DFT results

crystal  space group  system  method  remark  result
methylated a-SiO2 representing SiOCH, with surface densities of 2.8 nm⁻² for Si-CH3 and 1.4 nm⁻² for OH  -  reaction Ru(tmm)(CO)3 → Ru(tmm)(CO)2* + CO (Ru(tmm)(CO)3 = tricarbonyl(trimethylenemethane)ruthenium) at a full inhibitor layer of 1,3-dimethylimidazol-2-ylidene (bound by IMe + H* → C5H9N2*; 0.7 per nm²), lateral cell area 1.45 nm², under 10 Pa of gas  transition-state theory on ωB97M-V//r2SCAN+rVV10  not checked against measurements; an unconfirmed saddle; one patch of a glass that a learned potential made; the slab may have a lower form; with estimated vibrations  Arrhenius E_a of the reaction from the adsorbed state at 250 °C 1.64 eV; log10[k(250 °C)/s⁻¹] for the adsorbed precursor state reacting -2.7; log10 of the backward rate constant (s⁻¹) at 250 °C 7.0; lg of the reactive collision probability at the surface at 250 °C -15.7
the gas-phase dissociation IrO4 → IrO3 + O  -  -  PBE0-D3(BJ)//ωB97X-D3(BJ)  not checked against measurements; the double hybrid and the other functionals disagree  bond dissociation energy at 0 K 2.34 eV
amorphous In-Ga-Zn oxide (In:Ga:Zn = 1:3:2)  -  O atom (bonded to 2 In and 1 Zn at 2.05 to 2.22 Å), defect-free, quenched sample 7  LAK on r2SCAN geometries  such values missed their lab check; a learned potential made the glass  ¹⁷O quadrupolar coupling constant C_Q 5.06 MHz
ordered Hf0.5Zr0.5O2  Pc  magnesium-for-hafnium substitution (Mg_Hf), polar orthorhombic phase, Hf and Zr in alternate (001) planes, charge -1, spin 1/2, about C1 symmetry, nucleus: O with 1 Mg at 2.11 Å, 1 Hf at 2.26 Å and 1 Zr at 2.28 Å, with the most spin  HSE  -  atomic p spin population ρ_p (PAW sphere) 0.682 electrons
amorphous mixed oxide of indium, gallium and zinc in the atomic proportions 3:1:2  -  O atom (bonded to 2 In, 1 Ga and 1 Zn; 3.13 Å from the defect) at an O vacancy (charge 0; the missing O was bonded to 1 In, 2 Ga and 1 Zn; nearest metals In at 1.7 Å, Ga at 2.0 Å, Zn at 2.1 Å, Ga at 2.2 Å and In at 3.7 Å)  LAK on r2SCAN geometries  such values missed their lab check; a learned potential made the glass; it may ionize in a larger cell  ¹⁷O quadrupolar coupling constant C_Q -1.89 MHz
Ir_n cluster (n = 4) adsorbed on a 1T-phase PtSe2 monolayer  -  before reaction with the surface  GGA-PBEsol  the same calculation in r2SCAN+rVV10 missed its lab check; a much lower form may have been missed; rests on an intact structure that is metastable against reacting with the surface  energy of the heaped or upright form less the flat-lying form -1.11 eV
Pca2₁ ZrO2 with 3.12% Mg on cation sites, compensated by vacancies on 1.56% of O sites  -  cell relaxed to zero stress, single Zr31MgO63 SQS, all units switched together via the tetragonal structure  LDA  not checked against measurements  barrier height for polarization switching 26.3 meV per formula unit; energy difference between the reversed and initial states at fixed dopant positions 7.4 meV per formula unit; switched charge density along c divided by two (P_s) 51.7 μC/cm2
hydroxyl-terminated bixbyite Y2O3(111) with 3.1 bridging OH groups per square nanometer  -  C atom (in C6H6N; bonded to H and 2 C; C-C 1.38 to 1.40 Å; one of 2 alike) of the adsorbed product of the step OH* + aniline → NHPh* + H2O, adsorbed at an areal density of 0.52/nm²  r2SCAN+rVV10  the product may have lower forms  C–H bond length 1.08 Å; height above the topmost non-hydrogen atom of the adsorbate-free surface 1.5 Å
rearranged TaCl2Br3⁺ → TaCl2Br2⁺ + Br (gas phase)  -  -  ωB97M-V//ωB97X-D3(BJ)  not checked against measurements  E_diss at 0 K 0.42 eV
a-TiO2 slab with 4.1 surface OH per nm²  -  reaction O-H* + MoO2(acac)2 → O-MoO2(acac)* + Hacac (MoO2(acac)2 = bis(acetylacetonato)dioxomolybdenum), 1.46 nm² periodic slab model  ωB97M-V//r2SCAN+rVV10  not checked against measurements; one patch of a glass that a learned potential made  energy change of reaction from isolated reactants to adsorbed products -1.55 eV; ΔE_r for non-interacting reactants going to non-interacting products -0.60 eV; annealed-surface reaction energy, separated reactants to separated products -1.17 eV; reaction energy for desorption of the gaseous product 0.95 eV
polar o-phase (Pca21) HfO2 (001) layer between two grounded Co-terminated CoSi2 (001) contacts  -  8 cation planes in the film, lattice mismatch taken up by straining the CaF2-type CoSi2, sharp-interface monodomain model, polarization relative to the cubic fluorite parent  self-consistent HSE06 on r2SCAN+rVV10 geometries  the same calculation in HSE06 missed its lab check; the electrode is strained by up to 5.6%; a hybrid is unreliable in the metal  Φ_n (P pointing away from the interface) 2.36 eV; electron barrier Φ_e at the interface with positive bound polarization charge 3.77 eV; φ_Bp at the interface where P points from the electrode into the film 3.84 eV; Schottky barrier for holes Φ_Bp (P toward the contact) 2.44 eV
bare (001) surface of C54-TiSi2  -  surface Ti atom (bonded to 8 Si, and to Cl of the adsorbate; level with the adsorbate-free surface's top heavy atom; one of 2 alike) beside reacted TaCl5 (split into Cl4Ta (on Si and Ti) and Cl (on Ti)), adsorbed at an areal density of 0.64/nm²  r2SCAN+rVV10  the thin slab distorts; the surface is metastable, as it has a lower form; other products may be lower  shortest Ti–Si bond length 2.56 Å; length of the longest titanium–silicon bond 2.83 Å; length of the Ti-Cl bond to the adsorbed species 2.90 Å
clean (100) surface of TiN  -  O atom (bonded to C, and to Ti of the surface; O-C 1.24 Å, O-surface Ti 2.10 Å) of intact adsorbed W(CO)6, adsorbed at an areal density of 0.86/nm²  RPBE ΔSCF on r2SCAN+rVV10 geometries  its lab check passed, but had no case like this  E_B(O 1s) (E_F = 0, calibrated to one experimental line) 531.66 eV
(0001) surface of β-Si3N4 bearing 6.0 NH2 and 6.0 NH per square nanometer  -  band of the antisymmetric deformation of CH3 bonded to Si (4 modes per cell) at the reacting site after the step N-H* + SiMe3(NMe2) → N-SiMe2(NMe2)* + CH4, slab model with a cell area of 1.5 nm²  r2SCAN+rVV10  such values missed their lab check in r2SCAN+rVV10; the product may have lower forms  lowest harmonic frequency in the band 1438 cm-1; position of the band's highest-lying mode in the harmonic approximation 1461 cm-1
[Cr(NH3)2(OH)(H2O)3]²⁺(aq)  -  octahedral, S = 3/2  ωB97M-V/SMD//B3LYP-D4 with no outer waters  -  Cr–NH3 Wiberg bond index 0.41; Cr–OH Wiberg bond index 0.69; minimum chromium–water Wiberg bond index 0.25; Cr–H₂O Wiberg bond order (highest value) 0.28
substitutional Ag at the Al site of the Σ5 (310)[001] symmetric tilt grain boundary in CsCl-type NiAl  -  one impurity atom per 0.78 nm²  r²SCAN  not checked against measurements  ΔE_seg for the lowest-energy segregation site, bulk NiAl substitutional reference (negative = attractive) -0.70 eV